Calculated properties

Formula	Space group	Method	Remark	B0 [GPa]
HfIrCu	Cmcm	PET-OMAD-S (machine-learned potential)	-	190
Ag₃NbS₂Te₂	C2	r2SCAN meta-GGA	-	45
Hf₂PtPd	P4/mmm	PET-MAD-S 1.6 (machine-learned potential)	doubtful: it relaxed to a cell whose proportions differ from the given one's by over 8%	148
AgGaSeTe	I212121	DFT (PBEsol)	-	53
BaSnHgO₂Cl₂	Cm	r2SCAN meta-GGA	-	33
BaAu₂GaGe	I4̄m2	PET-MAD-S 1.6 (machine-learned potential)	-	65
Sr₃Be₃SbAs₂H₃	R3	PET-OMAD-S (machine-learned potential)	-	56
Sr2CaSe3	P-3m1	DFT-LDA	-	52
BiSb₃Se₆	Pm	PET-MAD-S 1.6+D3(BJ) (machine-learned potential)	-	35
NaAlZrO4	I-4	MACE-MPA-0 (machine-learned potential)	-	40
Ta₃NbCo₂	Fmm2	HSE06 hybrid DFT	-	234
CoRh₂Pd	I4̄m2	DFT (PBEsol)	-	241
BaHfAs₂O₈	P3̄	DFT (PBEsol)	-	33
Na₂SnH₆	Fm3̄m	PET-OMat-S (machine-learned potential)	-	20
Ti2NbRhAl4	Pmmm	DFT (PBEsol)	-	146
W2Co	Fmmm	r2SCAN meta-GGA	-	304